Simulation summary

We ran ωB97M-V/SMD//B3LYP-D4 on the aqueous cleavage of the Si-Ge bond of Si(OH)-Ge at a corner of a ten-atom cage cut from silicon and capped with H, as on a (111) face, with Si elsewhere (a cluster model of SiGe) by water (in neat water with 3 additional explicit waters, direct route without adduct formation) (remark: this method missed its lab check; ωB97M-V's barriers for Ge and SiGe are far above those from measured etch rates) and found that its contribution of the gas-phase electronic energy to Δ‡G at T = 25 °C is 72.8 kJ mol⁻¹, its continuum solvation contribution to ΔG‡ at 25 °C is -35.4 kJ mol⁻¹, its ZPE correction to the activation free energy at 25 °C is -8.5 kJ mol⁻¹, its thermal enthalpy correction to ΔG‡ (excluding ZPE) at 25 °C is -0.2 kJ mol⁻¹ and its entropic component of the activation free energy (−TΔS, 25 °C) is 46.4 kJ mol⁻¹. When the aqueous cleavage of the Si-O bond of SiF3-OSi(OH)3 (a cluster model of SiO2) by HF (2 further explicit waters, etchant at 1 mol/L, an alternative to the lowest path found, associative path) is calculated with PBE0-D3(BJ)/SMD//B3LYP-D4 (remark: this method missed its lab check), the Δ‡G at 25 °C (greatest increase from the reactants or any preceding local minimum) is 50.4 kJ mol⁻¹. When the band of the antisymmetric Hf-O stretch of O bonded to two Hf (mixed with the bend of OH bonded to two Hf; one mode per cell) at the reacting site after the step O-H* + HfCl4 → O-HfCl3* + HCl on amorphous HfO2 with 6.7 OH per nm² (1.2 nm² cell) is calculated with PBEsol (remark: such values missed their lab check in r2SCAN+rVV10; one small patch, and a learned potential made the glass; the product may have lower forms), the harmonic vibrational wavenumber ν̃ is 766 1/cm. We ran r²SCAN ΔSCF on the nearest metal to an H on metal at interstitial H (charge -1) in amorphous In-Ga-Zn oxide (In:Ga:Zn = 2:1:1) (remark: not checked against measurements; a learned potential made the glass; some sites include a lasting rearrangement of the glass; most sites probably have a lower form) and found that its Ga 2p ΔBE spread (1σ over the 8 selected sites that are Ga) is 0.34 eV. We ran DD-r²SCAN on an O-site vacancy adjacent to a Ge-for-Al substitution (V_O–Ge_Al) in α-aluminum oxide [R-3c, no. 167] (μ_tot(q = +2) = 1 μB, μ_tot(q = +1) = 0 μB) (remark: one charge is never the lowest (negative U)) and found that its mass-weighted lattice relaxation ΔQ between the +2 and +1 charge states is 3.93 amu^½ Å and its maximum atomic displacement between charge states +2 and +1 is 0.43 angstrom. We ran r²SCAN+rVV10 on the reaction Ti(NMe2)4 → Ti(NMe2)3* + NMe2* (dissociative adsorption) on Ta(110) clean surface (surface cell area 1.23 nm²) and found that its TS bond length of the Ti–N bond that is cleaved is 2.75 angstrom and its lower bound on the imaginary frequency of the transition state is 82 1/cm. We ran PBE0-D3(BJ)//ωB97X-D3(BJ) on the gas-phase dissociative ionization e⁻ + VH(OEt)3 → V(OEt)3 + H⁺ + 2 e⁻ (remark: not checked against measurements) and found that its thermodynamic energy threshold E_thr at 0 K is 15.71 eV. We ran RPBE//rev-vdW-DF2 on the reaction SiCl4* → SiCl3* + Cl* on Ni-terminated δ-Ni2Si(100) (axes b < a < c) precovered with 5.7 Cl per nm² (1.05 nm² cell) (remark: any barrier to entering the layer is left out; DFT didn't follow the whole path) and found that its TS energy vs. gas-phase reactant is 1.57 eV.